Compound & System & Functional & Remark & Weight of the assigned motion in the band [%] \\
\hline
α-cristobalite SiO$_2$(101) surface with 4.9 single silanol groups per nm² & band of the skeletal bend at C bonded to Mo and O (mixed with the skeletal bend at Mo bonded to five C and O; torsion of OH bonded to Si; the 4th highest in wavenumber of 4 such; one mode per cell) at the reacting site after the step Mo(CO)6 → Mo(CO)5* + CO, 1.6 nm² surface cell & r²SCAN+rVV10 & the product may have lower forms; less sure, as it couples to atoms that were held & 56 \\